PF5 (P63/mmc): theory against experiment

Lattice constant c: calculated: r²SCAN+D3(BJ) 5.936 Å | expt.: 6.176 Å (hexagonal, frozen solid)